r²SCAN predicts that an O atom (bonded to 2 In, 1 Ga and 1 Zn; to 1 In, 1 Ga and 1 Zn without the defect; 3.30 Å from the defect) at interstitial H (charge -1; as H on metal; nearest metals Zn at 1.6 Å, In at 2.1 Å, Ga at 2.7 Å, In at 2.8 Å and In at 3.3 Å) in amorphous indium gallium zinc oxide with an atomic ratio of In:Ga:Zn = 2:2:1 (remark: not checked against measurements; a learned potential made the glass; usually not the lowest form at this charge; includes a lasting rearrangement of the glass; without the cell's charged background, about 0.2 eV higher per unit of positive charge; with the core hole its sign may differ) has a ΔE_B(O 1s, initial state) with respect to the pristine-film O average of 0.35 eV and a ΔE_B(O 1s, initial state) with respect to the same site in the defect-free cell of 0.26 eV.

DD-r2SCAN predicts that interstitial aluminum in wurtzite aluminium nitride (space group P63mc) (ground-state configuration in each charge state) (remark: not checked against measurements) has a lowest principal value of the elastic dipole tensor for q = +3, E_F = E_VBM (positive = expansive) of 2.7 eV, a second-largest principal value of the elastic dipole tensor P_ij at q = +3 with the Fermi level at the valence band edge (positive sign for expansion) of 4.6 eV and a maximum principal elastic dipole, charge +3, E_F − E_VBM = 0 (positive for expansion) of 27.2 eV.

a collision-limit estimate on CCSD(T)//PBE0-D3(BJ) predicts that the gas-phase reaction ZrBr(OMe)3 → ZrBr(OMe)2 + OMe (remark: not checked against measurements) has a maximum possible log10 k∞ at 200 °C, k∞ in s⁻¹ of -33.5, a maximum possible log10 k∞ at 300 °C, k∞ in s⁻¹ of -24.2 and a maximum possible log10 k∞ at 400 °C, k∞ in s⁻¹ of -17.7.

optB88-vdW//r2SCAN+rVV10 gives the reaction O-H* + MoCl5 → O-MoCl4* + HCl on native oxide of tungsten, modeled as amorphous WO3 with 4.1 OH per nm² (supercell area of 1.46 nm²) (remark: r2SCAN+rVV10 missed its lab check on barriers; a lower path may exist; one patch of a glass that a learned potential made) a surface reaction barrier starting from the adsorbed state of 1.07 eV and a transition-state energy referenced to the reactants at infinite separation of -0.38 eV.